DFT results

PtAl2 in Fm-3m, interstitial Cl diffusion, highest TS for 3D diffusion, Cl coordination: 2 Al + 2 Pt, off-lattice host Al by DFT-r2SCAN -> shortest Cl-Al distance 2.26 Å, shortest Cl-Pt distance 2.52 Å, distance of Cl from the nearest ideal Al site (a vacated one) 1.63 Å, length of Cl's hop 1.45 Å